Simulation summary

vapor-phase elimination of atomic Cl from MgFCl to give MgF by r2SCAN-D4//ωB97X-D3(BJ) (remark: not checked against measurements) => bond dissociation energy at 0 K 4.67 eV
LiAg2Al [Fm-3m] by r2SCAN with spin–orbit coupling (remark: not checked against measurements) => ballistic conductance per area (across the (001) plane) 0.847 ×10¹⁵ S/m², ballistic conductance per area (across the (110) plane) 0.838 ×10¹⁵ S/m², ballistic conductance per area (across the (111) plane) 0.866 ×10¹⁵ S/m², ballistic conductance per area (mean over all planes) 0.850 ×10¹⁵ S/m²
the reaction Pt(CH3)2(cod)(g) + 1/2 Si2H6(g) → PtSi(s) + 5 C2H2(g) + 11/2 H2(g), cod: 1,5-cyclooctadiene by r2SCAN+rVV10//rev-vdW-DF2 (remark: this method missed its lab check, putting depositions too far uphill) => electronic reaction energy 11.90 eV, reaction free energy with each gas at 1 bar (200 °C) 4.38 eV, reaction free energy with each gas at 1 bar (300 °C) 3.08 eV, reaction free energy with each gas at 1 bar (400 °C) 1.77 eV
RuO4 adsorbed on bare AlN(10-10), coverage 1.08 per nm², intact by r2SCAN+rVV10 (remark: partly dissociated, with a bond stretched by over 18%; the gap nearly closes, so it's sensitive to the cell and method) => net Bader charge on the adsorbate -1.88 e, vacuum level shift on adsorption 0.49 eV
the gas-phase dissociative ionization e⁻ + TiEtCl → TiEt⁺ (rearranged) + Cl + 2 e⁻ by B2GP-PLYP-D3(BJ)//ωB97X-D3(BJ) (remark: not checked against measurements) => thermochemical threshold energy at 0 K 11.00 eV
CH$_{3}$CCH* → CH$_{3}$CC* + H* on Ni(111) by rev-vdW-DF2 => C-H distance in the transition state (breaking bond) 1.75 Å, magnitude of the transition state's imaginary frequency (rigid slab) 785 cm-1, net Bader charge on the adsorbate in the transition state -0.56 e, zero-point correction to the forward barrier -0.14 eV
Ag substituting for one Si atom at a depth of 2.6 Å in Si-terminated RhSi(011) (MnP structure), unit cell with b < a < c by RPBE on rescaled rev-vdW-DF2 geometries (remark: the same calculation in rev-vdW-DF2 missed its lab check on pure metals) => substitution energy (Ag taken from solid Ag, Si returned to solid Si) 3.26 eV, segregation energy (from the like site 4.2 Å deep, negative if this site is favored) -0.17 eV
an O vacancy in amorphous In-Ga-Zn oxide (In:Ga:Zn = 4:1:1), 174-atom sample no. 5, Fermi level at the conduction band minimum, against ½O2 by HISS (remark: a learned potential made the glass; not checked against measurements; corrected for the glass's own relaxation) => formation energy at the most stable site (charge +2) 2.69 eV
reaction Ti(N(CH3)2)2(NH)Cl2* → Ti(N(CH3)2)2(HCl)NCl* on N/Ti-terminated TiN(100) by rev-vdW-DF2 (remark: this method puts whole depositions too far uphill) => reaction energy (each species adsorbed separately) 1.69 eV
amorphous 1:2:1 indium-gallium-zinc oxide, O atom (bonded to 3 Ga; 3.51 Å from the defect) at interstitial H (charge -1; as a hydroxyl; nearest metals Zn at 2.3 Å, Ga at 2.4 Å, Zn at 2.9 Å, In at 2.9 Å and Ga at 3.0 Å) by DFT-r2SCAN (remark: such values missed their lab check; a learned potential made the glass; metals trap two of the electrons, and in HSE06 such forms are almost never as stable as charge +1; includes a lasting rearrangement of the glass) => quadrupole coupling C_Q of ¹⁷O 6.47 MHz, field-gradient asymmetry η 0.20
CaTiO$_{3}$ perovskite, (110) film at +2% biaxial strain, space group Pna21, pseudocubic axes a ≤ b by PBEsol on r2SCAN+rVV10 geometries (remark: this method missed its lab check) => optical permittivity along a 6.21, optical permittivity along b 6.21, optical permittivity along c 5.86
[Mg(C$_{2}$O$_{4}$)(H$_{2}$O)$_{4}$] in water, octahedral, singlet, ligand bound by 2 carboxyl O; ligand, in any protonation state: oxalate by ωB97M-V/SMD//B3LYP-D4 with no outer waters => intrinsic atomic orbital charge on Mg 1.65 e, intrinsic atomic orbital charge on the oxalate ligand -1.86 e, mean intrinsic atomic orbital charge per water ligand 0.05 e, intrinsic atomic orbital charge on the most positive H 0.435 e
bare (110) face of RuAl, Mo atom (bonded to 5 Cl, and to Al of the surface) of intact adsorbed MoCl5, at a coverage of 1.00/nm² by r2SCAN ΔSCF on r2SCAN+rVV10 geometries (remark: its lab check passed, but had no case like this; its calibration, in a metal, may not carry over; at best metastable, as a reacted form is lower; about the mean of a spin-split line; may include a change of magnetic state; less sure for a transition metal in a compound) => core-level Mo 3d5/2 binding energy (from the Fermi level, calibrated to one measured line) 228.53 eV
amorphous In-Zn oxide (In:Zn = 5:1), O atom (bonded to 3 In; 3.20 Å from the defect) at an O vacancy (charge 0; the missing O was bonded to 4 In; nearest metals In at 2.1 Å, In at 2.2 Å, In at 2.6 Å, In at 2.7 Å and Zn at 3.3 Å) by DFT-r2SCAN (remark: not checked against measurements; a learned potential made the glass; the structure isn't a minimum in HSE06; with the core hole its sign may differ) => initial-state O 1s binding-energy shift (relative to its element's mean in the defect-free film) 0.31 eV, initial-state O 1s binding-energy shift (relative to the same atom without the defect) 0.14 eV
amorphous InGaZnO4 (cooled at 3 K/ps), Zn atom (bonded to 4 O and 1 H; to 4 O without the defect; 2.12 Å from the defect) at interstitial H (charge -1; as H on metal; nearest metals Zn at 1.8 Å, In at 2.0 Å, Zn at 2.1 Å, Ga at 3.1 Å and Ga at 3.4 Å) by DFT-r2SCAN (remark: such values missed their lab check; a learned potential made the glass; usually not the lowest form at this charge; includes a lasting rearrangement of the glass) => quadrupole coupling C_Q of ⁶⁷Zn 31.8 MHz, field-gradient asymmetry η 0.27
Y-doped tetragonal ZrO$_{2}$ (P42/nmc, 6.25% cation substitution, 1.56% of O sites vacant for charge compensation) with dopants sequentially filling adjacent cation planes perpendicular to the b axis of the polar phase, fully relaxed Zr$_{30}$Y$_{2}$O$_{63}$ supercell by DFT (LDA) => mean optical permittivity 5.51